DFT results

With MACE-MPA-0 (machine-learned potential), we obtain for HfZrMo4 in F-43m (on the lattice of HfZrCo4) a lowest ω_opt(Γ) (< 0 if imaginary) of 126.7 cm-1.
Calculations on Au2ZnSiTe4 in #82 with r2SCAN yield a density of 7.093 g/cm^3, an average nearest-neighbor distance of 2.615 angstrom, an a-axis length of 6.215 angstrom, a cell length c of 12.10 angstrom and an avg. NN distance at the Si site (4 neighbors) of 2.561 angstrom.
With mBEEF, we obtain for Ta2HfAsP2 in #38 (remark: doubtful: it includes the strain energy of another functional's geometry) a ΔE_f of -0.8 eV atom⁻¹.
Calculations on BaPbSnO4 in #63 with HSE06 yield a ΔE_f of -1.8 eV atom⁻¹.
Calculations on hcp Al in #194 ([1-100]–[0001] shear strain: +1.2%) with PET-OMAD-S (machine-learned potential) (remark: without LO-TO splitting) yield a highest-frequency Γ mode without LO–TO splitting of 306 cm-1.
With LDA, we obtain for Mg4Bi2O in #139 a ΔE_f of -1.0 eV atom⁻¹.
With r2SCAN, we obtain for Y2C electride in R-3m (+0.8% biaxial strain in the (0001) plane) a DOS near E_F (about ±0.2 eV) of 0.779 states/eV per atom, a mean Fermi velocity ⟨v_F⟩ of 2.198 10⁵ m/s, an elastic strain energy of 1.741 meV/atom and an average in-plane stress (σ_xx + σ_yy)/2 (tensile > 0) of 1.509 GPa.
Calculations on Pd3In in Pm-3m with HSE06 yield a DOS near E_F (about ±0.2 eV) of 0.449 states/eV per atom and a mean Fermi velocity ⟨v_F⟩ of 5.229 10⁵ m/s.
Calculations on Zr4B2TeSe in #187 (in the Zr4C2TeSe lattice) with AM05 yield a DOS near E_F (about ±0.2 eV) of 0.514 states/eV per atom.
With HSE06, we obtain for Sn4AsI5 in #12 a theoretical VBM–CBM gap of 0.7 eV.
Calculations on Sc2AlN3 in #47 with HSE06 yield a theoretical min. direct gap of 1.453 eV.
With BEEF-vdW, we obtain for CuAu2NiIn in #156 a mean atomic volume of 19 Å³/atom.
Calculations on In3BN2P2 in P-4m2 (+0.75% biaxial strain in the (001) plane) with PET-OMAD-S (machine-learned potential) yield a mean atomic volume of 17 Å³/atom.
Calculations on Ba2Fe2Rh2SbAs3 in #5 with MACE-MPA-0 (machine-learned potential) yield a ΔE_f of -0.6 eV atom⁻¹.
Calculations on Sr2TiAlO6 in #225 with HSE06 yield a mean atomic volume of 11 Å³/atom.
As measured, RuSi (phase not stated) has a formation enthalpy of -0.347 eV/atom (298 K). With r2SCAN, we obtain for RuSi in #216 a ΔE_f of 0.3 eV atom⁻¹.
Calculations on Si4GeC3 in #215 (under biaxial strain of +1.6% in the (001) plane) with HSE03 yield a mean atomic volume of 13 Å³/atom.
With r2SCAN+D3(BJ), we obtain for HgSc2Se2Te2 in #5 (under biaxial strain of +3% in the (001) plane) a mean electronic dielectric constant ε_∞ of 6.971 and a direction-averaged n(0) of 2.640.
Calculations on ZnPdP in #216 with SCAN yield a mean atomic volume of 16 Å³/atom.
Calculations on MgRh2PtB in #123 with HSE06 yield a lowest ω_opt(Γ) (< 0 if imaginary) of 101.9 cm-1.
With rev-vdW-DF2, we obtain for InCu2SiS4 in #121 a theoretical VBM–CBM gap of 0.0 eV.
With r2SCAN+D3(BJ)-ATM, we obtain for Cu2ZnGeTe4 in I-4 (+2% uniaxial strain along [100]) an elastic strain energy of 1.612 meV/atom and a uniaxial tensile stress (negative in compression) of 0.982 GPa.
Experimentally, Cu2ZnSnSe4 (I-4) has a formation enthalpy of -0.50773 eV/atom (298 K, calorimetry from elements). With LDA, we obtain for stannite-type Cu2ZnSnSe4 (remark: doubtful: it includes the strain energy of another functional's geometry) a ΔE_f of -0.3 eV atom⁻¹.
With PBEsol, we obtain for Al5Ge3 in #1 (in the Si5Ge3 lattice) a lowest ω_opt(Γ) (< 0 if imaginary) of 15.89 cm-1.